{"compound": "tetragonal P4mm PbTiO₃(001) ferroelectric capacitor with Au(001) electrodes under short-circuit boundary conditions", "system": "16 cation planes thick, ending in TiO2 below and PbO above, fcc Au strained to fit the film, abrupt single-domain model, polarized toward the top interface, reached by spontaneous reversal from the opposite polarity, planes counted from the interface that the polarization points away from", "method": "r²SCAN+rVV10", "remark": "not checked against measurements; the electrode is strained by up to 5.7%", "electronic density of states D(E_F) in cation layer 13 [per eV per cation]": 0.0011, "electronic density of states D(E_F) in cation layer 14 [per eV per cation]": 0.0055, "electronic density of states D(E_F) in cation layer 15 [per eV per cation]": 0.020, "electronic density of states D(E_F) in cation layer 16 [per eV per cation]": 0.14}
{"compound": "HfN", "space_group": "Fm-3m", "system": "Pd migration by the vacancy mechanism, on Hf's site, paired with a vacancy of Hf", "method": "RPBE on r²SCAN geometries", "remark": "not checked against measurements; activation energies built on it missed their lab check", "migration barrier in all three dimensions [eV]": 2.87, "highest transition-state energy among the impurity hops, referenced to the ground-state impurity–vacancy complex [eV]": 0.23}
{"compound": "MoP", "space_group": "P6̄m2", "system": "substitutional nickel impurity at the phosphorus site (Ni_{P}), rich limits set by the pure elements or spontaneous vacancies, ignoring other compounds", "method": "PBEsol on r²SCAN geometries", "remark": "not checked against measurements", "solution energy of Ni under Mo-rich conditions, relative to bulk Ni [eV]": 1.09, "solution energy of Ni under P-rich conditions, relative to bulk Ni [eV]": 2.61}
{"compound": "initially bare Si(111), with adatoms and rest atoms (2×2), after adsorbing 5.9 HBr per nm²", "system": "reaction HBr(g) → HBr(surface, split or whole), 1.53 nm² cell", "method": "rev-vdW-DF2//r²SCAN+rVV10", "remark": "r2SCAN+rVV10 missed its lab check on metals; a rebuilt layer, which a real surface needn't reach", "mean reaction energy between zero coverage and this coverage [eV]": -2.13, "average ΔE of reaction over the coverage range from 3.9 per nm² to the present coverage [eV]": -1.21}
{"compound": "amorphous GaZnO_x (Ga/Zn = 1/1)", "system": "Zn atom (bonded to 4 O; 3.93 Å from the defect) at an O vacancy (charge +2; the missing O was bonded to 1 Ga and 2 Zn; nearest metals Ga at 2.3 Å, Zn at 2.4 Å, Zn at 2.9 Å, Ga at 2.9 Å and Ga at 3.1 Å)", "method": "DFT (r2SCAN)", "remark": "not checked against measurements; a learned potential made the glass; without the cell's charged background, about 0.2 eV higher per unit of positive charge; with the core hole its sign may differ", "initial-state zinc 1s core-electron binding energy minus its mean value in the film without defects [eV]": 0.27, "initial-state Zn 1s core-level shift (CLS) from the same atom's binding energy in the pristine structure [eV]": 0.84}
{"compound": "missing oxygen atom in amorphous In-W oxide with an In-to-W atomic ratio of 5:1", "system": "mean over 6 sites with 3 In around the O site, Fermi level at the conduction band minimum, against ½O2", "method": "hybrid DFT (HSE06)", "remark": "a learned potential made the glass; not checked against measurements; single trapped electrons weren't searched, and may be lower in hybrids", "E^f (q = +2) [eV]": 3.45}
{"compound": "baddeleyite (ZrO₂)", "system": "substitutional calcium impurity at the zirconium site paired with a substitutional nitrogen impurity at the oxygen site (Ca_{Zr}–N_{O}), in its lowest form at each charge", "method": "DFT (r2SCAN)", "remark": "not checked against measurements", "relaxation volume for q = +1, E_F at the VBM [Å^3]": 11.1, "relaxation volume in charge state +1 with the Fermi level at the conduction band minimum [Å^3]": 11.2}
{"compound": "(101)-oriented α-cristobalite SiO₂ with surface concentrations of 2.4 × 10¹⁴ OSi(CH3)3/cm² and 2.4 × 10¹⁴ OH/cm²", "system": "surface C atom (bonded to 3 H, and to Si of the adsorbate; 1.1 Å below the adsorbate-free surface's top heavy atom) beside reacted SiCl2 (turned into CH3Cl2Si (with CH3 from the slab, on Si)), coverage 0.61 per nm²", "method": "r²SCAN+rVV10", "remark": "one of several forms of this termination; other products may be lower", "interatomic distance between bonded C and H atoms [Å]": 1.09, "carbon–silicon bond distance to the adsorbate [Å]": 1.86}